Crystal	Space group	System	Functional	Pd Bader charge [e]	Magnetic moment on the Pd atom [μ_B]	Relaxation volume [Å³]	Minimum Pd-Nb distance [Å]
cubic niobium	No. 229	Pd_Nb defect	r2SCAN meta-GGA	-1.37	0	-3.8	2.87